Calculated properties

According to DFT (PBEsol), SnSiO4 (space group P2) (+2.4% biaxial strain in the (010) plane, other dimensions held) has a hole effective mass (harmonic mean over directions) of 4.065 m_0, a ΔE vs. the undeformed cell of 5.141 meV per atom and an average in-plane stress (tensile positive) of 2.264 GPa.

At the DFT (PBEsol) level, SrTiO$_{3}$ (STO) (space group P6$_{3}$/mmc, no. 194) shows a hole effective mass (harmonic mean over directions) of 1.473 m_0.

At the DFT (PBEsol) level, Rb$_{2}$AgInF$_{6}$ (space group Fm$\bar{3}$m, no. 225) (on the lattice of Cs2AgInF6) (remark: doubtful) shows a hole effective mass (harmonic mean over directions) of 1.943 m_0.

According to PW91, a sheet of GePH6F has a hole effective mass (harmonic mean over directions) of 3.341 m_0.

At the DFT (PBEsol) level, MgTi2P2O10 (space group P21/c) (+2.25% shear strain between [010] and [100]) shows a hole effective mass (harmonic mean over directions) of 2.748 m_0, a ΔE vs. the undeformed cell of 1.330 meV per atom and a shear stress component of 1.628 GPa.

According to GFN1-xTB (tight binding), MoSSe (space group P$\bar{6}$m2, no. 187) (-2.25% biaxial strain in the (0001) plane) (remark: doubtful: it relaxed to a cell whose proportions differ from the given one's by over 8%) has a hole effective mass (harmonic mean over directions) of 1.541 m_0, a ΔE vs. the undeformed cell of 10.56 meV per atom and an average in-plane stress (tensile positive) of -4.107 GPa.

According to DFT (PBEsol), K$_{2}$PdCl$_{4}$ (potassium tetrachloropalladate) (space group P4/mmm, no. 123) (+1.2% biaxial strain in the (100) plane) (remark: doubtful) has a hole effective mass (harmonic mean over directions) of 2.775 m_0.

According to PBEsol+D3, ordered Mg$_{0.375}$Zn$_{0.625}$O (space group Pm, no. 6) (+0.75% shear strain between [001] and [010]) (remark: doubtful: the differences between the cells may be largely numerical noise or rounding) has a hole effective mass (harmonic mean over directions) of 0.758 m_0.

At the DFT (PBE) level, ordered Cs$_{0.5}$Rb$_{0.5}$Br (space group P4/mmm, no. 123) (on the lattice of CsRbCl2) (remark: doubtful) shows a hole effective mass (harmonic mean over directions) of 0.885 m_0.

According to PBE+D3(BJ), ZnTiO$_{3}$ (zinc metatitanate) (space group C2/m, no. 12) (remark: doubtful) has a hole effective mass (harmonic mean over directions) of 2.399 m_0.

According to rev-vdW-DF2, ZnGeO2 (space group P4mm) (remark: doubtful) has a hole effective mass (harmonic mean over directions) of 0.886 m_0.

At the PBEsol+U level, TiSiO$_{4}$ (titanium orthosilicate) (space group Cmmm, no. 65) shows a hole effective mass (harmonic mean over directions) of 1.618 m_0.